Computed values

triclinic Ga2AlB2As5 (#1)
functional: r2SCAN meta-GGA
ΔEf: -0.21 eV/atom

Cs2AgRhCl6 (Fm-3m)
functional: DFT (PBEsol)
ΔEf: -1.22 eV/atom

cubic Ru13Sn3 (#221)
functional: PET-OMat-S (machine-learned potential)
ΔEf: 0.40 eV/atom

Pd2AlSi (P21/c)
functional: r2SCAN+SOC
remark: doubtful: it includes the strain energy of another functional's geometry
ΔEf: -0.68 eV/atom

tetragonal SrAu3Ga (#129)
functional: r2SCAN meta-GGA
ΔEf: -0.61 eV/atom

trigonal Zr3VIn2C2 (#156)
functional: RPA@r2SCAN
ΔEf: -0.67 eV/atom

tetragonal Lu3Co2Zn (#123)
functional: r2SCAN meta-GGA
ΔEf: -0.30 eV/atom

Si3Ge6C (R3m)
functional: DFT (PBEsol)
ΔEf: 0.24 eV/atom

rhombohedral Ag2HfSeO6 (#146)
functional: DFT-LDA
remark: doubtful: it includes the strain energy of another functional's geometry
ΔEf: -1.42 eV/atom

MgTi3Cu4 (R-3m)
functional: rMS-RPBEl
remark: doubtful: it includes the strain energy of another functional's geometry
ΔEf: -0.09 eV/atom

orthorhombic In5Au2SnSb (#44)
functional: PET-OMat-S (machine-learned potential)
remark: doubtful: it relaxed to a cell whose proportions differ from the given one's by over 8%
ΔEf: -0.12 eV/atom

HfTiSe2Te2 (P-3m1)
functional: HSE06+D3(BJ)
remark: doubtful: it includes the strain energy of another functional's geometry
ΔEf: -1.07 eV/atom

trigonal AlSiO3 (#162)
functional: DFT (PBEsol)
ΔEf: -2.77 eV/atom

cubic MgScRhPt (#216)
functional: LAK
ΔEf: -1.03 eV/atom

trigonal Ge2Sn4Se5Te (#156)
functional: PET-OMat-S (machine-learned potential)
ΔEf: -0.34 eV/atom

Ti2SiC MAX phase
functional: DFT (PBEsol)
ΔEf: -0.88 eV/atom

orthorhombic La3RuGa (#69)
functional: DFT (PBEsol)
ΔEf: -0.37 eV/atom

monoclinic Fe2PtCu2Ni2 (#12)
functional: TM
remark: doubtful: it includes the strain energy of another functional's geometry
ΔEf: -0.02 eV/atom

trigonal ScNb3C2P2 (#156)
functional: vdW-DF3-opt1
ΔEf: -0.96 eV/atom

monoclinic Ni5CoCu4Bi2 (#8)
functional: DFT-LDA
remark: doubtful: it includes the strain energy of another functional's geometry
ΔEf: 0.25 eV/atom

trigonal Hg2MgSSe2 (#164)
functional: PET-MAD-S 1.6 (machine-learned potential)
ΔEf: -0.51 eV/atom

Y3Pd2Cd (P4/mmm)
functional: SevenNet-0 (machine-learned potential)
ΔEf: -0.71 eV/atom

monoclinic Ti3Ni2Si3Ge (#8)
functional: r2SCAN-L
remark: doubtful: it includes the strain energy of another functional's geometry
ΔEf: -0.57 eV/atom

hexagonal Au5Cd (#189)
functional: r2SCAN+D4
remark: doubtful: it includes the strain energy of another functional's geometry
ΔEf: -0.10 eV/atom

trigonal SnW2S8 (#164)
functional: MS1
remark: doubtful: it includes the strain energy of another functional's geometry
ΔEf: 0.00 eV/atom

tetragonal magnesium metagermanate (#99)
functional: r2SCAN+rVV10
ΔEf: -2.13 eV/atom
expt.: MgGeO3 (phase not stated): formation enthalpy -1208.3 kJ/mol (298 K)

rhombohedral CoCrF6 (#148)
functional: DFT (PBEsol)
ΔEf: -2.22 eV/atom

rhombohedral Li2TeI6 (#148)
functional: PET-MAD-S 1.6+D3(BJ) (machine-learned potential)
ΔEf: -0.97 eV/atom

orthorhombic Ca2Al3Ga5 (#21)
functional: DFT-LDA
remark: doubtful: it includes the strain energy of another functional's geometry
ΔEf: -0.39 eV/atom

trigonal Cu2SnBi (#156)
functional: N12
remark: doubtful: it includes the strain energy of another functional's geometry
ΔEf: 0.01 eV/atom

tetragonal Sc2MnPt9 (#139), ordered, space group I4/mmm, 67% unlike pairs
functional: r2SCAN meta-GGA
remark: not the ground state
ΔEf: -0.91 eV/atom

orthorhombic Ti3NbC3 (#63)
functional: DFT (PBEsol)
ΔEf: -0.80 eV/atom